Simulation summary

[HSE06 ΔSCF on r2SCAN+rVV10 geometries] am-Al2O3 with a surface F concentration of 7.2 at./nm², surface Al atom (bonded to F and 3 O; 1.6 Å below the adsorbate-free surface's top heavy atom) beside intact adsorbed AlCl3, 0.90 nm⁻² coverage (remark: its lab check passed, but had no case like this; one small patch, and a learned potential made the glass; the surface is metastable, as it has a lower form; its calibration, in a metal, may not carry over; a bond of the surface opens): Al 2p3/2 core-electron binding energy (CEBE) from the adsorbate-free substrate's vacuum level on a scale anchored to one measured line = 81.03 eV
[r2SCAN+rVV10] polar o-HfO2 with 3.12% of the cations replaced by Mg and 1.56% of the O sites left vacant as compensation, biaxially strained (+2%) (111) film, single Hf31MgO63 SQS, coherent polarization reversal by exchange of the polar and nonpolar spacer layers (remark: another path to the same state is lower): V/N_cation at the transition state = 35.27 Å3, calculated band gap (at the transition state) = 4.42 eV
[transition-state theory on optB88-vdW//r2SCAN+rVV10] clean molybdenum (110) surface, reaction MoOCl4 → MoCl4* + O* at a full inhibitor layer of butanal (bound by butanal → C4H7O* + ½ H2; 5.9 per nm²), at a gas pressure of 10 Pa, in a 1.54 nm² simulation cell (remark: not checked against measurements; a product has no bond to the surface, and might desorb; an unconfirmed saddle; each molecule is taken to wait as the bound ion; its electronic state is in doubt; the adsorbed precursor is ionized, so this holds only at about one per cell; the product can fall back, so it assumes a further step that takes 1 s; with estimated vibrations): log₁₀ of the net reaction rate per surface site (s⁻¹) at 250 °C, side reactions ignored = -9.0, log₁₀ of the net reaction rate per surface site (s⁻¹) at 400 °C, side reactions ignored = -4.4, log₁₀ of the net reaction rate per surface site (s⁻¹) at 550 °C, side reactions ignored = -4.6
[r2SCAN+rVV10] porous low-k organosilicate glass (SiCOH) with two methyl groups per three Si atoms (simulated as Si27C18O45H54), reaction Si-CH3 + HF → Si-F + CH4 of one molecule with one Si-CH3 bond, cleavage product of one typical scissile bond (1.83 Å), from attack at Si bearing 3 O and 1 C, leaving-group C attached to 3 H and 1 Si at 110°, 110° and 112° to the original bond (remark: the glass is a bond-switching model): Bader charge on Si at the site of attack = 3.28 e, atoms-in-molecules (AIM) net charge of the molecule's fluorine = -0.84 e
[rev-vdW-DF2] splitting of RuCl(CO)2* into co-products RuCl(CO)* and CO* on the (0001) face of ruthenium: d_TS(Ru-C), breaking bond = 2.48 angstrom, magnitude of the imaginary vibrational wavenumber at the saddle point, slab kept rigid = 144 1/cm, total net Bader charge of the adsorbed species in the TS geometry = -0.76 e, zero-point energy contribution to the forward activation barrier = -0.02 eV
[a mean-field microkinetic model on RPBE//rev-vdW-DF2 (worse than guessing on published processes)] thermal ALD sequence of Ni[MeC(NMe)2]2 and then Al(C2H5)3 for NiAl growth on (110)-oriented, Al/Ni-terminated NiAl, doses: 10 Pa for 2 s then 100 Pa for 10 s, with 5 s purges, Me-amd: N,N'-dimethylacetamidinate (remark: this model missed its lab check; growth from the precursor alone may be false; the precursor already loosens a ligand as it lands; the model has no sink for the precursor's carbon, so any that stays limits growth; no growth of NiAl, with solid C favoured; that may be false, as this functional puts deposition too far uphill): net areal density of Al atoms added per cycle at 100 °C = 0.00 atoms/nm², net areal density of Ni atoms added per cycle at 100 °C = 0.00 atoms/nm²
[r2SCAN on r2SCAN+rVV10 geometries] organosilicate glass (SiCOH) with CH2 as a quarter of its bridges (modelled as Si32C16O48H32), reaction Si-C + NH3 → Si-NH2 + H-C of one molecule with one Si-C bond, at one 1.85 Å bond picked as typical, with the attacked Si bonded to 2 O and 2 C, and the leaving C to 2 H and 2 Si at angles of 110°, 110° and 111° to the bond (remark: the same calculation in r2SCAN+rVV10 missed its lab check on reaction energies; the glass is a bond-switching model): energy of the product minus that of the free molecule plus the empty glass = 0.36 eV
[HSE] polar o-phase HfO2 with Ce replacing 12.5% of the cations plane by plane, in adjacent cation planes normal to its a axis, fully relaxed Hf28Ce4O64 supercell (remark: not checked against measurements): calculated band gap (counting any defect levels) = 3.98 eV
[scalar-relativistic PBE0] pair of neutral C and Ir atoms in vacuum, most stable electronic state found, E = 0 for the dissociated atoms (remark: not checked against measurements; lacks spin-orbit coupling, which matters here): E_int at R = 0.8 Å = 122.6 eV, E_int at R = 0.9 Å = 66.88 eV, E_int at R = 1 Å = 34.93 eV, E_int at R = 1.1 Å = 16.29 eV, E_int at R = 1.2 Å = 5.324 eV, E_int at R = 1.3 Å = -1.034 eV
[ωB97M-V//ωB97X-D3(BJ)] the gas-phase dissociation WO(NMe2)2⁻ → WO(NMe2) + NMe2⁻ (remark: not checked against measurements): E_diss at 0 K = 4.05 eV
[ωB97M-V/C-PCM//B3LYP-D4] aqueous-phase hydrolytic Si–Cl bond scission facilitated by HF in the SiH(SiH3)2–Cl cluster representing a halogen-etched Si surface, 3 additional explicit water molecules, 1 M etchant, associative mechanism (remark: this method missed its lab check): ΔG_RC relative to isolated reactants (T = 25 °C) = 36.7 kJ mol⁻¹, free energy ΔG of the reaction intermediate referenced to infinitely separated reactants (adduct, 25 °C) = 33.2 kJ mol⁻¹, G(TS2) − ΣG(isolated reactants) for Si–Cl bond breaking with 3 H transfers at 25 °C = 40.2 kJ mol⁻¹, ΔG of the product complex vs. separated reactants (25 °C) = 28.3 kJ mol⁻¹
[transition-state theory on ωB97M-V//r2SCAN+rVV10] amorphous SiO2 with 4.1 OH per nm², reaction O-H* + HfCl4 → O-HfCl3* + HCl at a full inhibitor layer of butyl(dimethylamino)dimethylsilane (bound by SiMe2(nBu)(NMe2) + H* → SiC6H15* + C2H7N; 2.1 per nm²), less one molecule per cell,, 1.45 nm² cell, gas at 10 Pa (remark: not checked against measurements; one patch of a glass that a learned potential made; the slab has a lower form; with estimated vibrations): Arrhenius activation energy of the reaction from the adsorbed state at 250 °C = 0.69 eV, common logarithm of the forward reaction rate coefficient (per second, from the adsorbed state) at 250 °C = 6.4, log10 k_r (reverse reaction, k_r in s⁻¹) at 250 °C = 9.1, log10 of the reaction probability at 250 °C = -1.4
[GGA-PBEsol] 180° domain wall parallel to (10-10) in CuI (wurtzite, P6_3mc), IDB* polarity boundary, zigzag orientation (remark: not checked against measurements; a lower form on the path isn't counted): barrier to domain-wall propagation by one step, whole wall moving together = 143.9 mJ/m²
[r2SCAN+rVV10] MeOH adsorbed on amorphous Si3N4 with 4.3 NH2 and 4.3 NH per nm², adsorbed as the whole molecule, 0.86 per square nanometre (remark: not checked against measurements; one small patch, and a learned potential made the glass; the surface is metastable, as it has a lower form): adsorption energy, negative when adsorption is favourable = -0.78 eV
[ωB97X-D3(BJ)] transition state of the gas-phase abstraction Hf(N(CH3)2)4 + H → Hf(CH3NCH2)(N(CH3)2)3 + H2, along the doublet reaction coordinate: breaking C–H bond length = 1.25 angstrom, order of the breaking carbon-hydrogen bond from Mayer analysis = 0.63, length of the forming H–H bond = 1.08 angstrom, MBO of the forming H–H bond = 0.34
[DD-PBE0 + transition-state theory with r2SCAN prefactors] H interstitial in amorphous In-Ga-Zn-O (In:Ga:Zn = 5:1:3), 168-atom cell, configuration 1 (remark: a learned potential made the glass; the activation energy is too high, to judge by measurements): E_a(D) of the defect (q = +1, 100–400 °C) = 1.15 eV, log10 of the frequency factor D_0 for diffusion in cm²/s, charge +1, 100–400 °C = -1.5